1. corundum (Al2O3), Al-site Na, charge state -1, total spin 1/2, approximate point group C1: HSE06 total spin population on the Al atoms -0.01 electrons, total spin population on the Na atoms 0.01 electrons, total spin population on the O atoms 1.00 electrons
2. wurtzite AlN [P63mc], Hf on Al's site next to Ti on Al's site, charge +1, spin 1/2, about Cs symmetry: DD-PBE0 on HSE06 geometries total spin population on the Al atoms 0.05 electrons, total spin population on the Hf atoms 0.03 electrons, total spin population on the N atoms 0.10 electrons, total spin population on the Ti atoms 0.82 electrons